Formula, System, Functional, Remark, C-13 A_iso for the atom with the most unpaired spin in the -1 charge state [MHz]
C interstitial near the nitrided SiO2/4H-SiC interface on the polar faces, "2.2 Å into the amorphous SiO2 from interface 2, the C face, (000-1), of 4H-SiC against nitrided SiO2, bonded to 1 O + 1 Si at charge +2, bonded to 1 O + 2 Si at charge -2", HSE06, one site in one model; its rebonding leaves an atom further out short of a bond; the defect moves or rebonds away from this site; this method missed its lab check, 65.9